Calculated properties

The reaction AsH3(g) → AsH2* + H* (dissociative adsorption) at the two atoms of one dimer (bare Ge and bare Ge) on clean Si(001) 2×1 (cell cross-section 2.36 nm² parallel to the surface) was studied in r2SCAN+rVV10, where its length of the new As-Ge bond in the product equals 2.44 Å and its length of the new H-Ge bond in the product equals 1.53 Å.